Simulation summary

## C16H14Cl2N4OZn [P-1]
r2SCAN+rVV10 results
convex hull distance ΔE<sub>hull</sub>: 321 meV atom⁻¹
atomisation energy per atom: 4.87 eV/atom
density: 1.69 g/cm³

## C6H14Cl3N2NaO8 [P-1]
r2SCAN+rVV10 results
bulk modulus: 20 GPa

## Cl8 K5 Mn1 [Cmmm, No. 65]
r2SCAN+U+rVV10 results
mean Bader basin volume V<sub>Bader</sub> of K: 21.3 Å3
mean Bader basin volume V<sub>Bader</sub> of Mn: 9.7 Å3
mean Bader basin volume V<sub>Bader</sub> of Cl: 34.6 Å3

## C<sub>10</sub>H<sub>14</sub>N<sub>3</sub>NaO<sub>5</sub>S [P-1, No. 2]
HSE06 results
computed energy gap: 3.48 eV